Computed values

Ca$_2$Al$_2$O$_5$ (dicalcium aluminate) (Fmmm, #69), Ca$_{i}$; r2SCAN with HSE06 band edges (remark: further charges may be stable); (2+/0) transition level above the valence band 4.54 eV; (2+/0) transition level below the conduction band 0.62 eV
SrZn2(AsO4)2 (P21/c), Sr on Zn's site, site 4e at 0.43 0.07 0.72; DD-RSH-CAM; (2+/+) double donor level above the valence band 1.37 eV; (2+/+) double donor level below the conduction band 6.33 eV; (+/0) donor level above the valence band 2.31 eV; (+/0) donor level below the conduction band 5.39 eV
monoclinic hafnium oxide, nearest-neighbor Ca$_{Hf}$–Sr$_{Hf}$ pair; DFT-r2SCAN (remark: the host may rearrange around Ca_Hf–Sr_Hf(-2)); (2−/4−) transition level above the valence band 1.37 eV
alpha-gallium oxide, Al$_{Ga}$; r2SCAN with HSE06 band edges; (+/0) donor level above the valence band 0.75 eV; (+/0) donor level below the conduction band 3.87 eV
BaCu2GeSe4 (P3121), La on Ba's site; DFT-HSE06; (+/0) donor level above the valence band 1.66 eV; (+/0) donor level below the conduction band 0.01 eV
Mg2Cd3Se5 (I-4m2), In on Cd's site, site 4e at 0 0 0.2; DFT-HSE06; (+/0) donor level above the valence band 2.22 eV; (+/0) donor level below the conduction band 0.03 eV
cadmoselite (cadmium selenide), Ti$_{Cd}$; DFT-HSE06; (2+/+) double donor level above the valence band 0.40 eV; (2+/+) double donor level below the conduction band 1.18 eV; (+/0) donor level above the valence band 1.46 eV; (+/0) donor level below the conduction band 0.12 eV; vs experiment: CdSe (P63mc): defect level above the valence band = 1.69 eV (for Ti, donor (0/+), substitutional on cation site)
Cu$_6$As$_4$S$_9$ (P1, #1), N$_{S}$, site at 0.25 0.49 1.01, multiplicity 1, Wyckoff letter a; r2SCAN with HSE06 band edges; (0/−) acceptor level above the valence band 0.04 eV; (0/−) acceptor level below the conduction band 1.07 eV
ordered inverse spinel zinc orthostannate (P4$_1$22, #91), Zn$_{i}$; r2SCAN with HSE06 band edges (remark: further charges may be stable); (2+/+) double donor level above the valence band 3.15 eV; (2+/+) double donor level below the conduction band 0.11 eV; (+/0) donor level above the valence band 3.23 eV; (+/0) donor level below the conduction band 0.03 eV
In3GaO6 (Ia-3), Ga vacancy; r2SCAN with HSE06 band edges (remark: further charges may be stable); (2+/+) double donor level above the valence band 0.75 eV; (2+/+) double donor level below the conduction band 1.99 eV; (+/0) donor level above the valence band 1.35 eV; (+/0) donor level below the conduction band 1.40 eV; (2−/3−) triple acceptor level above the valence band 1.91 eV; (2−/3−) triple acceptor level below the conduction band 0.84 eV
triclinic samarium borate, Eu$_{Sm}$, Wyck. 2i, x/a = 0.44, y/b = 0.22, z/c = 0.81; DFT-HSE06 (remark: 4f levels left out); (0/−) acceptor level above the valence band 4.11 eV; (0/−) acceptor level below the conduction band 2.86 eV; (−/2−) double acceptor level above the valence band 6.68 eV; (−/2−) double acceptor level below the conduction band 0.29 eV
zinc-blende GaAs (F-43m), S on As's site next to Se on As's site; DFT-HSE06 (remark: the host may rearrange around S_As–Se_As(0)); (2+/0) transition level above the valence band 1.18 eV; (2+/0) transition level below the conduction band 0.17 eV
Ac$_3$Si$_2$S$_8$I (C2/c, #15), Mg$_{Ac}$, 8f site, fractional coordinates 0.2, 0.38, 0.68; DFT-HSE06; (+/−) transition level above the valence band 1.09 eV; (+/−) transition level below the conduction band 2.91 eV
MgHg$_2$S$_3$ (Imm2, #44), H$_{i}$; DD-RSH-CAM; (+/0) donor level above the valence band 1.95 eV; (+/0) donor level below the conduction band 0.01 eV
Zn$_2$OS (I-42d, #122), Al$_{Zn}$; r2SCAN with HSE06 band edges; (+/0) donor level above the valence band 2.53 eV; (+/0) donor level below the conduction band 0.03 eV
CdZnSe$_2$ (Cm, #8), Se$_{Zn}$, site at 0.75 0 0.24, multiplicity 2, Wyckoff letter a; DFT-HSE06 (remark: further charges may be stable); (2+/+) double donor level above the valence band 0.10 eV; (2+/+) double donor level below the conduction band 1.74 eV; (+/0) donor level above the valence band 0.50 eV; (+/0) donor level below the conduction band 1.35 eV; (0/2−) transition level above the valence band 1.65 eV; (0/2−) transition level below the conduction band 0.20 eV
Mg5ZnO6 (C2/m), O vacancy, site 8j at 0.25 0.17 0.25; DFT-HSE06 (remark: further charges may be stable); (2+/+) double donor level above the valence band 2.46 eV; (2+/+) double donor level below the conduction band 3.04 eV; (+/0) donor level above the valence band 3.14 eV; (+/0) donor level below the conduction band 2.36 eV
SrS3 (P-421m), As on S's site, site 2c at 0 0.5 0.19; DFT-HSE06; (+/0) donor level above the valence band 0.46 eV; (+/0) donor level below the conduction band 2.13 eV; (0/−) acceptor level above the valence band 1.29 eV; (0/−) acceptor level below the conduction band 1.30 eV
Cu$_2$HgSnS$_4$ (I-42m, #121), F$_{S}$; DFT-HSE06; (+/0) donor level above the valence band 0.69 eV; (+/0) donor level below the conduction band 0.00 eV
Ca$_4$LaO(BO$_3$)$_3$ (lanthanum calcium oxyborate) (Cm, #8), O$_{i}$; r2SCAN with HSE06 band edges; (+/0) donor level above the valence band 0.64 eV; (+/0) donor level below the conduction band 5.42 eV; (0/2−) transition level above the valence band 2.36 eV; (0/2−) transition level below the conduction band 3.70 eV
2H-YCuO$_2$, Zr$_{Y}$; DFT-HSE06; (+/−) transition level above the valence band 2.92 eV; (+/−) transition level below the conduction band 1.03 eV
Si$_2$N$_2$O (disilicon dinitride oxide) (Cmc2$_1$, #36), nearest-neighbor B$_{Si}$–H$_{i}$ pair; DFT-HSE06 (remark: B_Si–H_i(-2) is lower with its parts further apart); (0/2−) transition level above the valence band 4.95 eV; (0/2−) transition level below the conduction band 1.66 eV
Y3BiO7 (P-1), Bi vacancy, site 1b at 0 0 0.5; r2SCAN with HSE06 band edges; (3+/2+) triple donor level above the valence band 0.77 eV; (3+/2+) triple donor level below the conduction band 2.28 eV; (−/2−) double acceptor level above the valence band 1.67 eV; (−/2−) double acceptor level below the conduction band 1.38 eV; (2−/5−) transition level above the valence band 2.17 eV; (2−/5−) transition level below the conduction band 0.88 eV
YAB (YAB), N$_{O}$, on the 9e position, fractional coordinates 0.41, 0, 0.5; DFT-HSE06 (remark: further charges may be stable); (0/−) acceptor level above the valence band 2.73 eV; (0/−) acceptor level below the conduction band 4.64 eV